Calculated properties

According to revTPSS, ordered SrSn2Te0.5S2.5 in C2, No. 5 (remark: doubtful: it includes the strain energy of another functional's geometry) has a formation energy referenced to the Immm phases of SrSn2Te3 and SrSn2S3 of 28.81 meV per atom.